formula, system, method, remark, "core-level Al 2p3/2 binding energy (from the Fermi level, calibrated to one measured line) [eV]"
"bare, unpassivated (110) RuAl", "surface Al atom (bonded to 6 Ru and Al, and to F of the adsorbate; 0.1 Å above the adsorbate-free surface's top heavy atom) beside reacted WF6 (split into F4W (on Al and Ru) and 2 × F (on Al and Ru)), θ = 1.00 nm⁻²", PBEsol ΔSCF on r²SCAN+rVV10 geometries, "its lab check passed, but had no case like this; its calibration, in a metal, may not carry over; other products may be lower", 72.46